DFT results

Within DFT-HSE06, near-interface Fe_Ga with added H in a-SiO2/a-InGaZnO4 (model 2) (z = 4.1 Å into amorphous InGaZnO4, with z = 0 at interface 1) (remark: one site in one model; this method missed its lab check) is found to have an A_iso(57Fe) of the atom with the highest spin population, q = +1 of -22.0 MHz.